Simulation summary

Q: What does harmonic transition-state theory on r²SCAN+rVV10//rev-vdW-DF2 give for the reaction Ru(acac)3* → Ru(acac)2* + acac* on Ru(0001) precovered with 5.7 CO per nm² (1.59 nm² cell, acac: acetylacetonate) (remark: the same calculation in rev-vdW-DF2 missed its lab check on clean surfaces' barriers; the path may rise further; any barrier to entering the layer is left out; only an estimate, as no saddle converged; may be too fast, as any rise to the separated fragments isn't counted)?
A: The decadic logarithm of the reactive sticking coefficient at 300 °C in the absence of blocking by the layer is 0.0.

Task: estimate the r²SCAN on a learned potential's geometries result for an additional H atom in a-Ru37Ta37N26 (avg. across cells) (remark: a learned potential made the glass).
Answer: ⟨a⟩ along the easiest percolating path 1.4 Å

Task: estimate the r²SCAN+rVV10 result for the reaction Mg-O + NH3 → Mg-NH2 + H-O of one molecule with one Mg-O bond in CaMgSi2O6 glass (at one 1.97 Å bond picked for a low product, with the attacked Mg bonded to 4 O, and the leaving O to 1 Si and 2 Mg at angles of 112° and 125° to the bond, at the transition state) (remark: a learned potential made the glass; other bonds change too; the attacked bond doesn't fully break).
Answer: attacked-Mg Bader charge 1.69 e, net Bader charge on the departing O -1.46 e, Bader effective charge of the N atom originating from the molecule -1.58 e and net Bader charge on the transferring H 0.59 e

Task: estimate the PBEsol on HSE06 geometries result for Cu on Zn's site next to Ga on Zn's site in wurtzite ZnO [P63mc] (charge +1, spin 1/2, about C1 symmetry, nucleus: O with 4 Zn at 1.97 to 1.98 Å, 4.97 Å from the atom with the most spin).
Answer: ¹⁷O hyperfine coupling (A_xx + A_yy + A_zz)/3 -1.95 MHz, A_dip(¹⁷O) (A∥ = A_iso + 2A_dip) -1.66 MHz, electric quadrupole interaction constant eQV_zz/h of O-17 -0.55 MHz and ∫(ρ↑ − ρ↓) dV over the atom's Voronoi cell 0.010 electrons

Q: What does r²SCAN + Boltzmann transport give for L21 Ni2ZnGe (remark: this method missed its lab check)?
A: The electron-phonon resistivity ρ_e-ph at T = 295 K is 14.2 μΩ-cm and the electron-phonon resistivity ρ_e-ph at T = 373 K is 18.1 μΩ-cm.

Task: estimate the PBEsol on rescaled r²SCAN geometries result for a freestanding 0.66 nm thick membrane with (101) surface orientation, made of Ru2Al3 [I4/mmm] (atomic layers: 11, termination: Al on both faces, as-cut spacing to next Al layer: 0.58 Å, temperature: 300 K, transport direction: [010]) (remark: not checked against measurements).
Answer: Sharvin conductance per width G_Sh/W at a Fermi-level offset of -0.2 eV 5.79 G₀/nm, Sharvin conductance per width G_Sh/W at a Fermi-level offset of -0.1 eV 4.93 G₀/nm, Sharvin conductance per width G_Sh/W at a Fermi-level offset of +0.1 eV 4.37 G₀/nm and Sharvin conductance per width G_Sh/W at a Fermi-level offset of +0.2 eV 4.16 G₀/nm

Task: estimate the transition-state theory with Eckart tunneling on PW6B95-D3(BJ)//ωB97X-D3(BJ) result for the exchange reaction Pt(CH3)2F4(g) + Al(CH3)3(g) → Pt(CH3)3F3(g) + Al(CH3)2F(g) (remark: not checked against measurements; the pair may be trapped as a complex).
Answer: log10 of the high-pressure-limit rate constant (cm³ molecule⁻¹ s⁻¹) at 100 °C -20.3, log10 of the high-pressure-limit rate constant (cm³ molecule⁻¹ s⁻¹) at 200 °C -19.4, log10 of the high-pressure-limit rate constant (cm³ molecule⁻¹ s⁻¹) at 300 °C -18.7 and log10 of the high-pressure-limit rate constant (cm³ molecule⁻¹ s⁻¹) at 400 °C -18.2

Q: What does LAK on r²SCAN geometries give for an O atom (bonded to 1 In and 3 Ga; 3.18 Å from the defect) at interstitial H (charge -1; as H on metal; nearest metals In at 1.9 Å, In at 2.0 Å, Ga at 3.2 Å, Ga at 3.2 Å and In at 3.5 Å) in amorphous In-Ga oxide (In:Ga = 1:2) (remark: such values missed their lab check; a learned potential made the glass; usually not the lowest form at this charge; includes a lasting rearrangement of the glass)?
A: The ¹⁷O quadrupolar coupling constant C_Q is 1.55 MHz.